Computed values

Cu3Co3O8 (C2221, #20)
functional: r2SCAN meta-GGA
gain of a non-collinear order over the lowest collinear one: 0.0 meV per magnetic atom
gain of a non-collinear order with the crystal held: 0.0 meV per magnetic atom
gain of a non-coplanar order over the lowest flat or collinear one: 0.0 meV per magnetic atom
gain of the lowest order found, collinear or not, over the try's own: 0.0 meV per magnetic atom
net moment per magnetic atom with spins free to turn: 0.00 μB
magnetisation with spins free to turn: 0.00 T

Li4Fe3CrO8 (R-3m, #166)
functional: r²SCAN+U
gain of a non-collinear order over the lowest collinear one: 0.0 meV per magnetic atom
gain of a non-collinear order with the crystal held: 0.0 meV per magnetic atom
gain of a non-coplanar order over the lowest flat or collinear one: 0.0 meV per magnetic atom
gain of the lowest order found, collinear or not, over the try's own: 0.0 meV per magnetic atom
net moment per magnetic atom with spins free to turn: 3.00 μB
magnetisation with spins free to turn: 0.97 T

YMnSi (P4/nmm, #129)
functional: r2SCAN meta-GGA
gain of a non-collinear order over the lowest collinear one: 0.0 meV per magnetic atom
gain of a non-collinear order with the crystal held: 0.0 meV per magnetic atom
gain of a non-coplanar order over the lowest flat or collinear one: 0.0 meV per magnetic atom
gain of the lowest order found, collinear or not, over the try's own: 0.0 meV per magnetic atom
net moment per magnetic atom with spins free to turn: 0.00 μB
magnetisation with spins free to turn: 0.00 T

inverse spinel CuFe2O4 (Imma)
functional: r2SCAN meta-GGA
gain of a non-collinear order over the lowest collinear one: 0.0 meV per magnetic atom
gain of a non-collinear order with the crystal held: 0.0 meV per magnetic atom
gain of a non-coplanar order over the lowest flat or collinear one: 0.0 meV per magnetic atom
gain of the lowest order found, collinear or not, over the try's own: 0.0 meV per magnetic atom
net moment per magnetic atom with spins free to turn: 0.33 μB
magnetisation with spins free to turn: 0.16 T

hexagonal FeInO3
functional: r²SCAN+U
gain of a non-collinear order over the lowest collinear one: 13.0 meV per magnetic atom
gain of a non-collinear order with the crystal held: 16.8 meV per magnetic atom
gain of a non-coplanar order over the lowest flat or collinear one: 0.0 meV per magnetic atom
gain of the lowest order found, collinear or not, over the try's own: 13.0 meV per magnetic atom
angle between the nearest spins that lie on no one line: 120 °
net moment per magnetic atom with spins free to turn: 0.00 μB

MnFeO(AsO4) (C2/c, #15)
functional: r²SCAN+U
gain of a non-collinear order over the lowest collinear one: 1.5 meV per magnetic atom
gain of a non-collinear order with the crystal held: 2.5 meV per magnetic atom
gain of the lowest order found, collinear or not, over the try's own: 1.5 meV per magnetic atom
lead of the lowest order, collinear or not, over parallel spins: 91 meV per magnetic atom

Ba2NiIrO6 (Fm-3m, #225)
functional: r2SCAN meta-GGA
gain of a non-collinear order over the lowest collinear one: 2.6 meV per magnetic atom
gain of a non-collinear order with the crystal held: 3.3 meV per magnetic atom
gain of the lowest order found, collinear or not, over the try's own: 2.6 meV per magnetic atom
lead of the lowest order, collinear or not, over parallel spins: 3 meV per magnetic atom

Ca2Mn5Al3 (I4/mmm)
functional: r2SCAN meta-GGA
gain of a non-collinear order over the lowest collinear one: 43.0 meV per magnetic atom
gain of a non-collinear order with the crystal held: 35.5 meV per magnetic atom
gain of a non-coplanar order over the lowest flat or collinear one: 0.0 meV per magnetic atom
gain of the lowest order found, collinear or not, over the try's own: 43.0 meV per magnetic atom
angle between the nearest spins that lie on no one line: 136 °
net moment per magnetic atom with spins free to turn: 1.46 μB

Fe2O3 (I212121)
functional: r²SCAN+U
gain of a non-collinear order over the lowest collinear one: 0.0 meV per magnetic atom
gain of a non-collinear order with the crystal held: 0.0 meV per magnetic atom
gain of a non-coplanar order over the lowest flat or collinear one: 0.0 meV per magnetic atom
gain of the lowest order found, collinear or not, over the try's own: 0.0 meV per magnetic atom
net moment per magnetic atom with spins free to turn: 1.25 μB
magnetisation with spins free to turn: 0.53 T

BaMn3O4 (Pmn21, #31)
functional: r²SCAN+U
gain of a non-collinear order over the lowest collinear one: 3.7 meV per magnetic atom
gain of a non-collinear order with the crystal held: 3.1 meV per magnetic atom
gain of a non-coplanar order over the lowest flat or collinear one: 0.0 meV per magnetic atom
gain of the lowest order found, collinear or not, over the try's own: 3.7 meV per magnetic atom
lead of the lowest order, collinear or not, over parallel spins: 108 meV per magnetic atom

FePO4 (Cc, #9)
functional: r²SCAN+U
gain of a non-collinear order over the lowest collinear one: 0.0 meV per magnetic atom
gain of a non-collinear order with the crystal held: 0.0 meV per magnetic atom
gain of a non-coplanar order over the lowest flat or collinear one: 0.0 meV per magnetic atom
gain of the lowest order found, collinear or not, over the try's own: 0.0 meV per magnetic atom
net moment per magnetic atom with spins free to turn: 0.00 μB
magnetisation with spins free to turn: 0.00 T

Mn5Fe2S8 (P-42m)
functional: r2SCAN meta-GGA
gain of a non-collinear order over the lowest collinear one: 1.2 meV per magnetic atom
gain of a non-collinear order with the crystal held: 1.2 meV per magnetic atom
gain of a non-coplanar order over the lowest flat or collinear one: 0.0 meV per magnetic atom
gain of the lowest order found, collinear or not, over the try's own: 1.2 meV per magnetic atom
angle between the nearest spins that lie on no one line: 138 °
net moment per magnetic atom with spins free to turn: 1.86 μB

CsMnI3 (P63/mmc)
functional: r²SCAN+U+rVV10
gain of a non-collinear order over the lowest collinear one: 0.0 meV per magnetic atom
gain of a non-collinear order with the crystal held: 0.0 meV per magnetic atom
gain of a non-coplanar order over the lowest flat or collinear one: 0.0 meV per magnetic atom
gain of the lowest order found, collinear or not, over the try's own: 0.0 meV per magnetic atom
net moment per magnetic atom with spins free to turn: 0.00 μB
magnetisation with spins free to turn: 0.00 T

Fe2MnGa (P4/mmm)
functional: r2SCAN meta-GGA
gain of a non-collinear order over the lowest collinear one: 28.1 meV per magnetic atom
gain of a non-collinear order with the crystal held: 27.2 meV per magnetic atom
gain of a non-coplanar order over the lowest flat or collinear one: 0.0 meV per magnetic atom
gain of the lowest order found, collinear or not, over the try's own: 28.1 meV per magnetic atom
angle between the nearest spins that lie on no one line: 57 °
net moment per magnetic atom with spins free to turn: 2.03 μB

MnAs2 (Pa-3)
functional: r2SCAN meta-GGA
gain of a non-collinear order over the lowest collinear one: 0.0 meV per magnetic atom
gain of a non-collinear order with the crystal held: 0.0 meV per magnetic atom
gain of a non-coplanar order over the lowest flat or collinear one: 0.0 meV per magnetic atom
gain of the lowest order found, collinear or not, over the try's own: 0.0 meV per magnetic atom
net moment per magnetic atom with spins free to turn: 3.01 μB
magnetisation with spins free to turn: 0.63 T

Mn7O6Br2 (P-4m2, #115)
functional: r²SCAN+U
gain of a non-collinear order over the lowest collinear one: 1.5 meV per magnetic atom
gain of a non-collinear order with the crystal held: 1.2 meV per magnetic atom
gain of a non-coplanar order over the lowest flat or collinear one: 0.0 meV per magnetic atom
gain of the lowest order found, collinear or not, over the try's own: 1.5 meV per magnetic atom
angle between the nearest spins that lie on no one line: 137 °
net moment per magnetic atom with spins free to turn: 0.33 μB

ThMn2 (Fd-3m, #227)
functional: r2SCAN meta-GGA
gain of a non-collinear order over the lowest collinear one: 0.0 meV per magnetic atom
gain of a non-collinear order with the crystal held: 0.0 meV per magnetic atom
gain of a non-coplanar order over the lowest flat or collinear one: 0.0 meV per magnetic atom
gain of the lowest order found, collinear or not, over the try's own: 0.0 meV per magnetic atom
net moment per magnetic atom with spins free to turn: 0.00 μB
magnetisation with spins free to turn: 0.00 T

FeV2O4 (I41/amd, #141)
functional: r2SCAN meta-GGA
gain of a non-collinear order over the lowest collinear one: 0.0 meV per magnetic atom
gain of a non-collinear order with the crystal held: 0.0 meV per magnetic atom
gain of a non-coplanar order over the lowest flat or collinear one: 0.0 meV per magnetic atom
gain of the lowest order found, collinear or not, over the try's own: 0.0 meV per magnetic atom
net moment per magnetic atom with spins free to turn: 0.00 μB
magnetisation with spins free to turn: 0.00 T

NiAs-type CoSe (P63/mmc, #194)
functional: r2SCAN meta-GGA
gain of a non-collinear order over the lowest collinear one: 17.7 meV per magnetic atom
gain of a non-collinear order with the crystal held: 16.2 meV per magnetic atom
gain of a non-coplanar order over the lowest flat or collinear one: 0.0 meV per magnetic atom
gain of the lowest order found, collinear or not, over the try's own: 17.7 meV per magnetic atom
lead of the lowest order, collinear or not, over parallel spins: 18 meV per magnetic atom